Simulation summary

r²SCAN ΔSCF gives a Zn atom (with a share of the trapped electrons; neighbours O at 1.89 and 1.94 Å; nearest metal Ga at 2.54 Å; 1.62 Å from the defect) at an O vacancy (charge 0; the missing O was bonded to 2 Ga and 1 Zn; nearest metals Zn at 1.6 Å, Ga at 1.8 Å, Ga at 1.8 Å, Zn at 3.2 Å and In at 3.4 Å) in a-InGaZnO<sub>4</sub> (cooling rate 270 K/ps) (remark: not checked against measurements; a learned potential made the glass) a Zn 2p BE shift vs. mean Zn BE of the defect-free film of 0.93 eV.